Computed values

MoMnFeZn in F-43m by DFT (PBEsol) => lattice parameter a 5.789 Å, crystallographic density Dx 9.316 g/cm3, ⟨dNN⟩ 2.507 Å, shortest center-to-vertex distance in the Mn coordination polyhedron 2.507 Å, d_max from Mn to its first coordination shell 2.507 Å
TaTi2S2Se4 in Cm, -0.5% biaxial strain in the (001) plane by r2SCAN+rVV10+SOC => electronic density of states near the Fermi level (within about 0.2 eV) 0.412 states/eV per atom
ZnInAlSeTe3 in P1 by MACE-MPA-0 (machine-learned potential) => E_f -0.52 eV atom⁻¹
Pb2FeTaO6 in Pmm2 by LDA+U (remark: not the ground state) => magnetization M 0.50 μB per atom
CaTiP2O8 in C2/m, +1.2% biaxial strain in the (100) plane by hybrid DFT (HSE06) => calculated Eg 4.07 eV
Sc4CSeS2 in Imma, Imma order with 46% unlike pairs by DFT (PBEsol) => electronic density of states near the Fermi level (within about 0.4 eV) 0.324 states/eV per atom, ΔE vs. Cmmm order 62.50 meV/atom
hcp Ru, +0.8% biaxial strain in the (0001) plane by DFT (PBEsol) => electronic density of states near the Fermi level (within about 0.2 eV) 0.780 states/eV per atom, mean Fermi speed 6.935 10⁵ m/s, E_strain 3.703 meV/atom, average in-plane normal stress (+ tensile, − compressive) 5.341 GPa
CrAl in P4/nmm by DFT (PBEsol) => bulk elastic modulus 167 GPa
LaAuO2 in Pnnm by DD-RSH-CAM => calculated Eg (direct) 4.023 eV
Pt2S2SeTe in P1, Cm order with 54% unlike pairs by r2SCAN+rVV10 => electronic density of states near the Fermi level (within about 0.4 eV) 0.254 states/eV per atom
TiMoN in I41md by DFT (PBEsol) => atomic volume 11.8 Å³ per atom
Pt6GaGe in I-42m, +1.6% biaxial strain in the (001) plane by DFT (r2SCAN) => electronic density of states near the Fermi level (within about 0.2 eV) 0.506 states/eV per atom, E_strain 4.585 meV/atom, average in-plane normal stress (+ tensile, − compressive) 3.030 GPa